First-principles data

Crystal & Symmetry & Method & Result & measured \\
\hline
Ag1 Cu2 K1 Na2 P2 & C2/m & r2SCAN & mass density 3.85 g/cm^3; energy above the convex hull of competing phases -2 meV/atom; E$_{coh}$ 2.97 eV atom⁻¹ & - \\
Br3 F5 Pt2 & P2$_{1}$ & rev-vdW-DF2 & mass density 6.47 g/cm^3; energy above the convex hull of competing phases 26 meV/atom & - \\
Al1 Ga1 Sb2 & I$\bar{4}$2d & r2SCAN & mass density 4.85 g/cm^3; energy above the convex hull of competing phases 3 meV/atom; E$_{coh}$ 3.12 eV atom⁻¹ & - \\
TiV9O25 & P21/m & r2SCAN+U & mass density 3.45 g/cm^3; energy above the convex hull of competing phases 60 meV/atom & - \\
Ca1 Cd1 O12 Pd2 Sn4 & Pmmm & r2SCAN+rVV10 & mass density 6.88 g/cm^3; energy above the convex hull of competing phases 25 meV/atom; E$_{coh}$ 4.80 eV atom⁻¹ & - \\
Ge1 O6 Si2 & P4$_{2}$/mnm & r2SCAN+rVV10 & mass density 5.03 g/cm^3; energy above the convex hull of competing phases 82 meV/atom; E$_{coh}$ 5.98 eV atom⁻¹ & - \\
B1 K2 N2 O4 Y3 & R$\bar{3}$m & r2SCAN & mass density 4.03 g/cm^3; energy above the convex hull of competing phases 38 meV/atom; E$_{coh}$ 5.96 eV atom⁻¹ & - \\
H3 N1 Na1 O3 P1 & R$\bar{3}$ & r2SCAN+rVV10 & mass density 2.28 g/cm^3; energy above the convex hull of competing phases 59 meV/atom; E$_{coh}$ 4.29 eV atom⁻¹ & - \\
Cs1 Cu1 Pt2 Si1 & I$\bar{4}$m2 & r2SCAN & mass density 8.21 g/cm^3; energy above the convex hull of competing phases 347 meV/atom; E$_{coh}$ 4.24 eV atom⁻¹; DOS(E$_{F}$) 0.21 per eV per atom & - \\
Zr2CTe2 & P-3m1 & r2SCAN & mass density 6.55 g/cm^3; energy above the convex hull of competing phases 139 meV/atom; E$_{coh}$ 5.61 eV atom⁻¹; DOS(E$_{F}$) 0.65 per eV per atom & - \\
Hf1 Te4 Y1 & P2/m & r2SCAN+rVV10 & mass density 6.61 g/cm^3; E$_{coh}$ 4.61 eV atom⁻¹; DOS(E$_{F}$) 0.398 per eV per atom & - \\
SrC$_{2}$-II & C2/c & r2SCAN & mass density 3.21 g/cm^3; energy above the convex hull of competing phases 7 meV/atom; E$_{coh}$ 5.82 eV atom⁻¹ & SrC2 (I4/mmm): density = 3.26 g/cm³ (X-ray density) \\